Calculations on SiH3SiH2 adsorbed on Ru(0001) precovered with 11.8 O per nm² (1.02 nm² cell) with RPBE//rev-vdW-DF2 (remark: the same calculation in rev-vdW-DF2 missed its lab check on clean surfaces) yield a formation energy (against SiH4(g) and H2(g)) of 0.07 eV.
With optB88-vdW//rev-vdW-DF2, we obtain for SiH2OC(CH3)(CHC(CH3)(O))(ads) on Mo(110) (remark: the same calculation in rev-vdW-DF2 missed its lab check) a formation energy (against CH4(g), H2O(g), SiH4(g) and H2(g)) of 1.05 eV.